Computed values

crystal	system	functional	net moment [μB per atom]
Fe2BaH6	(10-11) film, roughly 9 angstroms thick, using the ordered phase's crystallographic axes, outermost hydrogen atoms replaced by fluorine	DFT-PBEsol	0.61